Compound; Space group; System; Functional; Remark; Result
gas-phase dissociative ionization e⁻ + GaMe2(SiCl3) → GaMe(SiCl3) + CH3⁺ + 2 e⁻; -; -; B2GP-PLYP-D3(BJ)//ωB97X-D3(BJ); not checked against measurements; thermochemical threshold at 0 K 12.89 eV
Ag at the coincidence interface of Cu(111) with N-terminated wurtzite AlN(000-1); -; substituting on the most compressed Cu site, one solute atom per 0.72 nm², matched at 13:9 surface cells, rotated by 13.9°, AlN strained by -2.2% and -2.2%; DFT-r2SCAN; "not checked against measurements; an idealized interface, with no sites tried inside the AlN"; solute segregation energy, referenced to a substitutional site in bulk Cu (negative values favour segregation) -0.35 eV
cubic InP; F-43m; (111) intrinsic stacking fault, with 2×10²⁰ free holes per cm³; DFT-r2SCAN; not checked against measurements; planar fault energy 19.9 mJ/m²
orthorhombic LaTe2; Pma2; r2SCAN structure, axes b < a < c; DFT-HSE06; "without dispersion, so weakly bound layers or chains may lie too far apart; its Fermi surface is small, so slight doping could change this greatly"; "ρ₀λ product along a (constant mean free path approximation) 535 ×10⁻¹⁶ Ω m²; ρ₀λ product along b (constant mean free path approximation) 959 ×10⁻¹⁶ Ω m²; product of bulk resistivity and electron mean free path for current along c, with constant mean free path 3990 ×10⁻¹⁶ Ω m²; ρλ product (constant mean free path, from the direction-averaged conductivity) 949 ×10⁻¹⁶ Ω m²"
amorphous SiO2 with 4.1 Si-CH3 groups/nm²; -; "surface C atom (bonded to 3 H, and to C of the adsorbate; 2.2 Å above the adsorbate-free surface's top heavy atom) beside reacted hexafluorobutadiene (split into C5H3F5 (with CH3 from the slab, with no bond to the surface) and F (on Si)), coverage 0.69 per nm²"; r²SCAN+rVV10; "one small patch, and a learned potential made the glass; other products may be lower"; "d_C-H 1.09 angstrom; distance from C to the bonded C atom of the adsorbate 1.50 angstrom"
interstitial H near the interface of pseudomorphic Si0.75Ge0.25 on Si(001); -; 1.3 Å into the Si0.75Ge0.25 from interface 1, bonded to 2 Si at charge +1, bonded to 1 Si at charge -1; HISS; "one site in one model; a metastable level in HSE06; its depth differs with its charge; the same calculation in HSE06 missed its lab check"; defect transition level (+1/0) above EV of Si0.75Ge0.25 0.94 eV
N-decorated Σ7(321)/[-111] STGB in fcc-Rh; -; interstitial, 3.7 solute atoms per nm²; PBEsol + Landauer transport; "the same calculation in r2SCAN missed its lab check on pure metals' clean boundaries; may not be converged"; "solute-induced increase in specific grain boundary resistance 0.013 fΩ m²; resistance–area product (RA) 0.520 fΩ m²; average probability of electron reflection 54.4 %; area-normalised Landauer conductance, G/A 1.046 ×10¹⁵ S/m²"
CH3NH2 adsorbed on Si-terminated t-MoSi2(112); -; -; rev-vdW-DF2; this method missed its lab check; "surface binding energy of the adsorbate, Eb (negative if bound) -1.25 eV; E_f [CH4(g)/NH3(g)/H2(g) reference] -0.21 eV"